First-principles data

TiVCr2O4Cl4, ultrathin sheet by DFT-PBEsol => DOS within ~0.4 eV of E_F 0.441 states/eV per atom, spin polarization P close to the Fermi level 78.94 %, maximum atom-resolved spin moment 2.913 μ_B, alloy formation energy referenced to the corresponding VCrO2Cl2 and TiCrO2Cl2 sheets -16.34 meV/atom
Au2O3 (space group Fdd2, orthorhombic), (010)-oriented surface, 6.4 Å thick film by BLYP => VBM depth below vacuum 6.3 eV
ScAlO3 (space group R3c, rhombohedral) by DFT (LDA) => direction-averaged hole mass m_h (harmonic mean) 1.075 m_0
gamma-GaSe, neutral missing gallium atom (V_Ga) (site 1 of 2), 28-atom supercell at -1% (0001) epitaxial strain by PBE+D3(BJ) => average outward movement of the atoms coordinating the defect site -0.635 Å, largest atomic shift in the host crystal 1.185 Å
trigonal Te by hybrid DFT (HSE06) => calculated lowest direct band-gap energy E_dir 0.629 eV; vs lab value: band gap = 0.33 eV (hexagonal)
AuCuSnBi (space group Pmm2, orthorhombic) by PET-OMat-S (machine-learned potential) => formation enthalpy 0.0 eV per atom
Y2Sc2AlInN6 (space group C2) by SevenNet-0 (machine-learned potential) => atomic volume 12 Å3/atom
BiSb3Te6 (space group Pm, monoclinic), ultrathin sheet, 2-layer stack by PET-MAD-S 1.6+D3(BJ) (machine-learned potential) => cleaving energy 0.4 J m-2
TiSnS3Se (space group P3m1), neutral Sn-on-Ti antisite, 24-atom cell, from the pure elements by PBE+D3(BJ) => formation enthalpy 2.8 eV
CuAu-ordered Ga0.5Al0.5As by DFT-PBE => lattice constant a 4.070 Å, unit cell dimension c 5.742 Å
Ru2Pt (space group Immm, orthorhombic), neutral platinum-on-ruthenium antisite (Pt_Ru), 27-atom cell, Pt-rich growth conditions by PET-OMat-S (machine-learned potential) => formation enthalpy -0.1 eV
Ta2MoCN2 (space group Pm) by DFT-PBEsol => DOS within ~0.4 eV of E_F 0.142 states/eV per atom
CdZn2O3 (space group P3m1), neutral Zn vacancy (site 2 of 2), 24-atom cell by DFT-PBE => average outward movement of the atoms coordinating the defect site 0.218 Å, largest atomic shift in the host crystal 0.229 Å
Ni2B (space group I4/mcm, tetragonal), gallium-for-boron substitution (Ga_B), 12.5% Ga doping by DFT-PBEsol => DOS within ~0.4 eV of E_F 0.688 states/eV per atom
ordered InP0.2As0.8 (space group Cm, monoclinic), tin-for-indium substitution (Sn_In) (site 2 of 5), 1 out of 15 by DFT-PBEsol => lattice constant a 7.465 Å, b-axis length 4.304 Å, unit cell dimension c 17.55 Å, average distance from the impurity site to the 4 nearest atoms 2.661 Å, ΔV_atom/V_atom 0.790 %
AlGaB2As4 (space group P-42m) by PET-MAD-S 1.6 (machine-learned potential) => formation enthalpy -0.1 eV per atom
Sc3GaInN5 (space group Fmm2) by DFT (r2SCAN) => atomic volume 11 Å3/atom
Rb2KNaS6 (space group Cm) by DFT-PBEsol (remark: doubtful: the cell and its end members may not have kept one structure) => ΔE_mix vs. Cmc21 RbKS3 and Cmc21 RbNaS3 8.861 meV/atom
PbFCl-type BaHCl by rSCAN => calculated lowest direct band-gap energy E_dir 3.812 eV
TiTaSi4 (space group Amm2, orthorhombic) by DFT (r2SCAN) => lattice constant a 3.577 Å, b-axis length 3.533 Å, unit cell dimension c 13.72 Å
NbMoS3Se, Cl substituting for S (site 1 of 3) in a sheet, 16.7% Cl by WC => work function 5.5 eV
In4Ga2Se5S (space group Cm), sheet, 1 layer by HSE06@PBE (remark: doubtful) => CBM depth below vacuum 4.0 eV
NaLiC2 (space group Imm2) by r2SCAN+D3(BJ) => calculated lowest direct band-gap energy E_dir 3.838 eV
CoPt2Ni (space group Pmmm, orthorhombic) by BLYP => DOS within ~0.2 eV of E_F 1.143 states/eV per atom, ⟨v_F⟩ 3.220 10⁵ m/s, spin polarization P close to the Fermi level -51.98 %, maximum atom-resolved spin moment 1.835 μ_B